Simulation summary

Crystal, Space group, Case, Theory, Result
hexagonal TiMoN2, No. 187, (0001)-plane biaxial strain: +1.6%, DFT-LDA, volume per atom 10 Å^3/atom
trigonal Cu2ZnPbO4, No. 164, -, DFT (PBE), electronic density of states near the Fermi level (within about 0.2 eV) 0.843 states/eV per atom; maximum site-projected spin moment 0.016 μ_B